[PBEsol+DMFT] CsFeMo2O8 in P-3m1, neutral Mo vacancy, 36-atom cell (remark: not the ground state): maximum PM-phase persistent d-shell moment = 4.636 μ_B, maximum instantaneous local moment of a d shell = 4.673 μ_B